{"compound": "TiTaN2", "space_group": "P4/mmm", "system": "(110) surface plane", "method": "r²SCAN+rVV10", "E_surf [J m⁻²]": 1.67}
{"compound": "LaInTeO6", "space_group": "P-31c", "method": "r2SCAN", "ρ [g/cc]": 6.11, "energy above the convex hull of competing phases [meV atom⁻¹]": 11, "cohesive energy per atom [eV/atom]": 5.00}
{"compound": "Pr4Cu3Bi8", "space_group": "P-4m2", "system": "(001) surface plane", "method": "r2SCAN", "E_surf [J m⁻²]": 0.60}
{"compound": "ZrSnO4", "space_group": "P2/c", "method": "G0W0@r²SCAN (with r²SCAN's spin-orbit coupling added)", "calculated direct QP gap (G₀W₀+SOC) [eV]": 5.88, "calculated difference between the direct and fundamental band gaps (G0W0+SOC) [eV]": 0.11}
{"compound": "Ag2CdSnSe3S", "space_group": "P1", "system": "(010) surface plane", "method": "r2SCAN", "E_surf [J m⁻²]": 0.32}
{"compound": "Sr7Mg16TiO24", "space_group": "Fmm2", "method": "r2SCAN", "volume per atom [A^3/atom]": 12.0}
{"compound": "B1 SrS", "method": "r²SCAN+rVV10", "magnetic moment per atom [μB/atom]": 0.00}
{"compound": "rock-salt InP", "lab value": "InP (F-43m): Young's modulus 95 GPa (polycrystal); InP (zincblende, F-43m): shear modulus 36.5 GPa (isotropic polycrystal average)", "method": "r2SCAN", "modulus of rigidity [GPa]": 43, "elastic modulus (E) [GPa]": 109}
{"compound": "scheelite LuVO4", "lab value": "LuVO4 (I41/amd): band gap 3.8 eV (single crystal)", "method": "HSE06", "calculated bandgap energy [eV]": 4.19}
{"compound": "spinel MnFe2O4", "space_group": "Fd-3m", "system": "(100) surface", "method": "r²SCAN+U", "valence band maximum below the vacuum level [eV]": 5.16}
{"compound": "Mn3Pd9Ga3Al", "space_group": "P4/mmm", "method": "r²SCAN, harmonic", "min ω_opt(Γ) (r2SCAN, < 0 if imaginary) [1/cm]": 22, "frequency of the top phonon branch at Γ at the r2SCAN level, ignoring LO-TO splitting [1/cm]": 299, "lowest r2SCAN phonon frequency at zone-boundary points q = G/2 (negative if imaginary) [1/cm]": 24, "frequency of the most unstable phonon mode from r2SCAN (negative, or 0 if all modes are stable) [1/cm]": 0, "max. phonon freq. (r2SCAN) [1/cm]": 299, "centre of gravity of the r²SCAN vibrational density of states [1/cm]": 151}
{"compound": "6H-perovskite Ba3NiIr2O9", "method": "r2SCAN", "formation energy [eV/atom]": -1.88}